vdW-DF2 predicts that rhombohedral Eu3SnZnTe5 in #160 has a density of states within about 0.2 eV of the Fermi level of 1.347 states/eV per atom, a spin polarisation near the Fermi level of 88.60 % and a largest spin moment on one atom of 6.597 μB.
TM predicts that hexagonal La2GaAl2Pb in #187 (on the lattice of La2GaAl2Ge) has a density of states within about 0.2 eV of the Fermi level of 0.391 states/eV per atom.